Simulation summary

compound & case & method & remark & desorption energy E_des of both gas-phase products [eV] \\
\hline
(0001)-oriented α-quartz (SiO2) with 9.7 × 10¹⁴ geminal surface hydroxyls per cm² & etch step (*O)SiF3 + HCl(g) + H2O(g) → *OH + H2O(g) + SiClF3(g) (HCl breaking the last Si-O back bond, with H2O as the proton's relay; once the site has reacted with 1 HF), periodic slab with a lateral area of 1.44 nm² & rev-vdW-DF2//r²SCAN+rVV10 & not checked against measurements; a better way to the gas may need less & 1.27 \\